Calculated properties

Bis(ethylcyclopentadienyl)ruthenium adsorbed on a full inhibitor layer of methanethiol (bound by MeSH → CH3S* + ½ H2; 6.3 per nm²), less one molecule per cell, on bare Ru(0001) (1.57 nm² cell) was studied in transition-state theory on rev-vdW-DF2//r2SCAN+rVV10 (remark: not checked against measurements; with estimated vibrations), where its Arrhenius activation energy for molecular desorption (250 °C) equals 0.56 eV, its log10 k_des (k_des in s⁻¹) for desorption of the intact molecule at 150 °C equals 11.6 and its log10 k_des (k_des in s⁻¹) for desorption of the intact molecule at 250 °C equals 12.9.
Within transition-state theory on HSE06-D3(BJ)//r2SCAN+rVV10, H2 adsorbed on methyl-terminated amorphous SiO2 (model SiOCH, 2.8 Si-CH3 nm⁻² and 1.4 OH nm⁻²) with MoOCl4 chemisorbed via O-H* + MoOCl4 → O-MoOCl3* + HCl (1.45 nm² periodic slab model) (remark: not checked against measurements; one patch of a glass that a learned potential made; the reference surface relaxed to a lower form; the slab may have a lower form) is found to have an Arrhenius activation energy for molecular desorption (250 °C) of 0.01 eV, a log10 k_des (k_des in s⁻¹) for desorption of the intact molecule at 150 °C of 12.3, a log10 k_des (k_des in s⁻¹) for desorption of the intact molecule at 250 °C of 12.3, a log10 k_des (k_des in s⁻¹) for desorption of the intact molecule at 350 °C of 12.3 and a log10 k_des (k_des in s⁻¹) for desorption of the intact molecule at 450 °C of 12.3.
(benzene)(1,3-cyclohexadiene)ruthenium adsorbed on amorphous Si3N4 with 4.3 NH2 and 4.3 NH per nm² (1.16 nm² cell) was studied in transition-state theory on HSE06-D3(BJ)//r2SCAN+rVV10 (remark: not checked against measurements; one patch of a glass that a learned potential made; the slab has a lower form), where its Arrhenius activation energy for molecular desorption (250 °C) equals 0.91 eV, its log10 k_des (k_des in s⁻¹) for desorption of the intact molecule at 150 °C equals 7.0, its log10 k_des (k_des in s⁻¹) for desorption of the intact molecule at 250 °C equals 9.2, its log10 k_des (k_des in s⁻¹) for desorption of the intact molecule at 350 °C equals 10.6 and its log10 k_des (k_des in s⁻¹) for desorption of the intact molecule at 450 °C equals 11.5.
Tetrakis(dimethylamido)hafnium adsorbed on a full inhibitor layer of diethyl sulfide (bound by Et2S → C4H9S* + ½ H2; 2.7 per nm²) on bare Cu(111) (1.48 nm² cell) was studied in transition-state theory on r2SCAN+rVV10 (remark: not checked against measurements; with estimated vibrations), where its Arrhenius activation energy for molecular desorption (250 °C) equals 0.65 eV, its log10 of the pre-exponential for desorption of the adsorbed molecule without reaction, in s⁻¹, at 250 °C equals 19.1, its log10 k_des (k_des in s⁻¹) for desorption of the intact molecule at 150 °C equals 11.4 and its log10 k_des (k_des in s⁻¹) for desorption of the intact molecule at 250 °C equals 12.9.